Computed values

shorted MIM structure with TiN(001) plates and a (001)-oriented P4mm PbZr0.5Ti0.5O3 insulator, 16 cation planes thick, ending in (Zr,Ti)O2 below and PbO above, ordered alloy, rock-salt TiN strained to fit the film, abrupt single-domain model, polarized away from the top interface, planes counted from the interface that the polarization points away from | r2SCAN+rVV10 (remark: not checked against measurements; the electrode is strained by up to 5.5%) | mean cation Bader charge in cation plane 1 1.28 e | mean cation Bader charge in cation plane 2 2.43 e | mean cation Bader charge in cation plane 3 1.39 e | mean cation Bader charge in cation plane 4 2.45 e | mean cation Bader charge in cation plane 5 1.40 e | mean cation Bader charge in cation plane 6 2.45 e
ferroelectric o-phase (Pca21) ZrO2 (001) layer between two grounded N-terminated TiN (111) contacts, slab spanning 8 cation planes, NaCl-structure TiN constrained to the film's in-plane lattice, one domain, abrupt interfaces, P referenced to cubic fluorite and directed away from the interface where plane numbering starts | r2SCAN+rVV10 (remark: not checked against measurements; an electrode reconstructed) | mean cation Bader charge in cation plane 1 2.64 e | mean cation Bader charge in cation plane 2 2.68 e | mean cation Bader charge in cation plane 3 2.68 e | mean cation Bader charge in cation plane 4 2.68 e | mean cation Bader charge in cation plane 5 2.68 e | mean cation Bader charge in cation plane 6 2.68 e
a shorted capacitor of polar (Pca21) HfO2 (001) between W(110) electrodes, 8 cation planes thick, bcc W strained to fit the film, abrupt single-domain model, polarization counted from cubic fluorite, with 1/2 N added for each outermost cation at its top interface, polarized toward the top interface, planes counted from the interface that the polarization points away from | r2SCAN+rVV10 (remark: not checked against measurements) | mean cation Bader charge in cation plane 1 2.44 e | mean cation Bader charge in cation plane 2 2.65 e | mean cation Bader charge in cation plane 3 2.65 e | mean cation Bader charge in cation plane 4 2.66 e | mean cation Bader charge in cation plane 5 2.66 e | mean cation Bader charge in cation plane 6 2.66 e
FE ZrO2(111) (Pca2_1) between (111)-oriented gold plates with no voltage across them, 6 cation monolayers (ML), fcc Au lattice-matched to the film by strain, ideal abrupt interfaces, one domain, polarization taken relative to cubic fluorite, counting starts at the interface at the tail of P | r2SCAN+rVV10 (remark: not checked against measurements; the electrode is strained by up to 6.8%; an electrode reconstructed) | mean cation Bader charge in cation plane 1 2.66 e | mean cation Bader charge in cation plane 2 2.69 e | mean cation Bader charge in cation plane 3 2.69 e | mean cation Bader charge in cation plane 4 2.69 e | mean cation Bader charge in cation plane 5 2.69 e | mean cation Bader charge in cation plane 6 2.63 e